{"formula": "amorphous InGaZnO4 (cooled at 3 K/ps)", "case": "Ga atom (bonded to 5 O; 3.65 Å from the defect) at interstitial H (charge +1; as a hydroxyl; nearest metals Zn at 2.4 Å, In at 2.6 Å, In at 2.7 Å, In at 2.8 Å and In at 2.8 Å)", "xc": "r²SCAN", "remark": "such values missed their lab check; a learned potential made the glass", "⁷¹Ga quadrupolar coupling constant C_Q [MHz]": 16.3, "asymmetry η_Q of the quadrupole coupling tensor": 0.19}